| Compound | System | Theory | Remark | E_def(surface) [eV] | Deformation energy of the adsorbate [eV] | Adsorbate-slab interaction energy, excluding deformation energies [eV] | Change in nonlocal dispersion energy on adsorption [eV] |
|---|---|---|---|---|---|---|---|
| HNMe2 adsorbed on Ge(100)-(2×1), with one Cl on each dimer atom | molecular adsorption, coverage 0.78 nm⁻² | r²SCAN+rVV10 | - | 1.42 | 0.10 | -2.08 | -0.39 |
| NEt3 adsorbed on hydroxylated monoclinic ZrO2(-111), with 4.5 bridging OH per nm² | molecular adsorption, coverage 0.75 nm⁻² | r²SCAN+rVV10 | - | 0.19 | 0.19 | -1.35 | -0.58 |
| iPrOH adsorbed on amorphous HfO2 with 6.7 OH per nm² | molecular adsorption, coverage 0.84 nm⁻² | r²SCAN+rVV10 | one small patch, and a learned potential made the glass | 0.18 | 0.03 | -1.46 | -0.45 |
| Si(OEt)4 adsorbed on Si(100)-(2×1), with one H on each dimer atom | coverage 0.85 per nm², intact | r²SCAN+rVV10 | - | 0.00 | 0.02 | -0.55 | -0.46 |